HfO₂ (space group #29), tungsten dopant on a hafnium site (W_Hf), charge -3, spin 1/2, about C1 symmetry, nucleus: Hf with 7 O at 2.03 to 2.28 Å, 3.04 Å from the atom with the most spin / PBEsol on HSE06 geometries (remark: the electron may be partly the host's own) / spin density integrated over the atom's Voronoi cell 0.011 electrons